First-principles data

Q: What does HSE06+D3(BJ)//r2SCAN+rVV10 give for a 4-atom Rh cluster on β-Si3N4(10-10) with 4.5 NH2 and 4.5 NH per nm² (lowest form found, unreacted with the surface) (remark: the same calculation in r2SCAN+rVV10 missed its lab check; may include a change of the surface itself; an atom lies within the surface)?
A: The E_bind per atom, free-atom reference (positive = stable) is 2.81 eV and the splitting energy into 2-atom + 2-atom adsorbed clusters is 2.74 eV.

Task: estimate the r2SCAN molecular dynamics result for one impact of a neutral 50 eV Ar atom on rearranged form of amorphous SiO2 with F (incident along the normal, aimed at a point 0.1 Å from the middle of the widest gap between the top atoms, on a line that passes 1.84 Å from F 0.5 Å below the top and 1.56 Å from O 1.2 Å below the top, slab at 0 K, depths below the host's highest atom, negative above it) (remark: one trajectory, not a mean; a learned potential made the glass).
Answer: ΔPE at 0.8 fs -0.02 eV, ΔPE at 5 fs 0.08 eV, ΔPE at 9.2 fs 0.83 eV, ΔPE at 13.5 fs 3.53 eV, ΔPE at 17.9 fs 6.84 eV and ΔPE at 22.5 fs 5.49 eV

Task: estimate the rev-vdW-DF2//r2SCAN+rVV10 result for the reaction O-[C3H9Si]* + Hf(NMe2)4 → O-Hf(NMe2)3* + [C3H9Si]NMe2 (Hf(NMe2)4 = tetrakis(dimethylamido)hafnium) at a full inhibitor layer of (dimethylamino)trimethylsilane (bound by SiMe3(NMe2) + H* → SiC3H9* + C2H7N; 3.4 per nm²) on amorphous InGaZnO4 with 6.9×10¹⁴ OH/cm² (1.16 nm² cell) (remark: not checked against measurements; one patch of a glass that a learned potential made; the slab has a lower form).
Answer: ΔE, separated reactants → adsorbed products 1.59 eV and ΔE_rxn (separated reactants → separated products) 0.26 eV

Q: What does LAK on r2SCAN geometries give for an O atom (bonded to 2 In and 1 Ga at 1.86 to 2.14 Å) in amorphous mixed oxide of indium, gallium and zinc in the atomic proportions 2:1:1 (defect-free, quenched sample 1) (remark: such values missed their lab check; a learned potential made the glass)?
A: The ¹⁷O C_Q is 5.34 MHz.

Task: estimate the HSE06 on r2SCAN geometries result for an O atom (bonded to 3 Zn; 2.81 Å from the defect) at an O vacancy holding one H (charge -1; as H on metal; the missing O was bonded to 2 In and 2 Zn; nearest metals Zn at 2.0 Å, Zn at 2.1 Å, In at 2.1 Å, In at 2.3 Å and In at 3.7 Å) in amorphous mixed oxide of indium, gallium and zinc in the atomic proportions 5:1:6 (remark: such values missed their lab check; a learned potential made the glass; metals trap two of the electrons, and in HSE06 such forms are almost never as stable as charge +1; includes a lasting rearrangement of the glass; the sign means little, as η is near 1).
Answer: ¹⁷O C_Q 3.06 MHz

Q: What does r2SCAN+rVV10//rev-vdW-DF2 give for the reaction Al(EtCp)(CH3)2* → Al(EtCp)(CH3)* + CH3* on Al-terminated RuAl(100) (remark: this method puts whole depositions too far uphill)?
A: The ΔE of reaction with adsorbates at infinite separation is 0.22 eV.

Task: estimate the rev-vdW-DF2//r2SCAN+rVV10 result for the reaction O-H* + MoO2Cl2 → O-MoO2Cl* + HCl at a full inhibitor layer of ethanol (bound by EtOH + OH* → C2H5O* + H2O; 3.4 per nm²), less one molecule per cell, on W native oxide, modeled as a-WO3 with 4.1 OH/nm² (1.46 nm² cell) (remark: not checked against measurements; from a constrained structure, not a true saddle; one patch of a glass that a learned potential made).
Answer: apparent activation energy relative to the separated reactants 0.07 eV, energy barrier with respect to the adsorbed state 0.63 eV and increase in TS energy caused by the inhibitor, relative to the uninhibited surface, each at its best site 0.18 eV

Task: estimate the RPBE//rev-vdW-DF2 result for the reaction cyclo[CCCH2CH2CCCH2CH]* → CCH2CH2CCCH2CHC* on Ru(0001) (remark: not checked against measurements).
Answer: ΔE of reaction with adsorbates at infinite separation -1.09 eV

Q: What does B3LYP-D4/C-PCM give for the transition state in the aqueous cleavage of the As-O bond of As(OH)2-OAs(OH)2 (a cluster model of the native oxide of a III-V compound of As) by HF2⁻ (3 further explicit waters, etchant at 1 mol/L, direct path with no adduct; at this point: As-F forms, As-O breaks and H transfer)?
A: The r(As–O_leaving) is 2.120 Å, the magnitude of the imaginary vibrational frequency is 238 cm-1, the internuclear distance of the nascent As–F bond is 2.105 Å and the angle between the forming bond and the leaving-group bond is 178 degrees.

Q: What does r2SCAN + Boltzmann transport with a constant mean free path give for Rh2B (Pnma) (r2SCAN structure, axes b < a < c) (remark: not checked against measurements)?
A: The transverse orbital magnetoresistance ratio averaged over three axes for field times mean free path of 100 T nm is 2.6 %, the transverse orbital magnetoresistance ratio averaged over three axes for field times mean free path of 1000 T nm is 53 %, the orbital Δρ_∥/ρ_0 averaged over three axes at Bℓ = 100 T·nm is 1.2 % and the orbital Δρ_∥/ρ_0 averaged over three axes at Bℓ = 1000 T·nm is 18 %.

Task: estimate the DFT (r2SCAN) result for an O atom (bonded to 1 In, 1 Ga and 1 Zn at 1.82 to 2.29 Å) in amorphous In-Ga-Zn oxide (In:Ga:Zn = 1:1:2) (defect-free, quenched sample 4) (remark: such values missed their lab check; a learned potential made the glass).
Answer: ¹⁷O C_Q 5.44 MHz and asymmetry parameter of the nuclear quadrupole interaction 0.34

Q: What does LAK on r2SCAN geometries give for a Ga atom (bonded to 4 O; 3.89 Å from the defect) at interstitial H (charge +1; as a hydroxyl; nearest metals Ga at 2.3 Å, Ga at 2.4 Å, Ga at 2.5 Å, Ga at 2.8 Å and Ga at 3.4 Å) in amorphous In-Ga-O with In:Ga = 1:5 (remark: such values missed their lab check; a learned potential made the glass; includes a lasting rearrangement of the glass)?
A: The ⁷¹Ga quadrupole coupling C_Q (eQV_zz/h) is 10.4 MHz.

Task: estimate the DFT (r2SCAN) result for a complex of interstitial C and a substitutional As impurity in cubic diamond (C) (charge 0, Cs symmetry, local vibrational mode: the highest of 4 found about its light atoms, mainly a stretch of C-C) (remark: the defect's name may not fit its relaxed structure; the defect has a further local mode, which wasn't calculated).
Answer: ¹²C→¹³C isotope shift of the harmonic frequency for the defect's C atom -25.8 cm-1 and ¹²C→¹³C isotope shift of the harmonic frequency for one C atom 1.33 Å from the defect's C -38.6 cm-1

Q: What does rev-vdW-DF2 give for the formation of C2H6* and Al* from Al(C2H5)* and H* on the Al-terminated Al3Ti (110) facet (remark: this method puts whole depositions too far uphill)?
A: The ΔE of reaction with adsorbates at infinite separation is -0.05 eV.

Task: estimate the rev-vdW-DF2 result for adsorbed layer of I atoms on Al/Rh-terminated RhAl(110) (1.01 nm² cell).
Answer: work function of the adsorbate-covered surface at 6.9 per nm² 5.21 eV, Δq_Bader per adsorbate (mean, negative for electron gain) at 6.9 nm⁻² -0.39 e, work function of the adsorbate-covered surface at 7.9 per nm² 4.93 eV and Δq_Bader per adsorbate (mean, negative for electron gain) at 7.9 nm⁻² -0.40 e

Task: estimate the LC-ωPBE-D3(BJ)/SMD//B3LYP-D4 result for the aqueous oxidation of the Si-Si bond of SiF3-Si(SiH3)3 (a cluster model of silicon) by H2O2 (3 further explicit waters, etchant at 1 mol/L, multistep oxidation) (remark: this method missed its lab check).
Answer: G_rel of the reactant complex (RC) at 25 °C, with the infinitely separated reactants set to zero 32.9 kJ/mol, ΔG‡(TS1) vs. separated reactants (Si–O formation + H transfer, 25 °C) 33.2 kJ/mol, Gibbs free energy of the intermediate (adduct) relative to the separated reactants at 25 °C 28.8 kJ/mol, Gibbs free energy change from the separate reactants to transition state 2 (Si–O bond formation, Si–Si and O–O bond rupture, H transfer) at 25 °C 74.5 kJ/mol and relative Gibbs energy of the post-reaction complex (25 °C, separated reactants as zero) -485.5 kJ/mol